First-principles data

Zn9Ni2Au in P4/mmm, no. 123 / hybrid DFT (HSE06) / density of states within about 0.4 eV of the Fermi level 0.227 states/eV per atom
Pt4PdNi7 in P-1 / BEEF-vdW / density of states within about 0.4 eV of the Fermi level 1.405 states/eV per atom / spin polarisation near the Fermi level -54.34 % / largest spin moment on one atom 0.754 μB